Calculations on the reaction NiH(tmeda)Cl* → Ni(tmeda)Cl* + H* on Al-terminated Ni2Al3(10-11) (tmeda: tetramethylethylenediamine) with harmonic transition-state theory on rev-vdW-DF2 (remark: this method missed its lab check on barriers) yield a log10 of the forward rate constant in s⁻¹ at 200 °C of 8.5, a log10 of the forward rate constant in s⁻¹ at 300 °C of 9.4, a log10 of the forward rate constant in s⁻¹ at 400 °C of 10.0 and a base-10 logarithm of the per-site reverse rate constant in s⁻¹ at 300 °C and unit coverages of 8.4.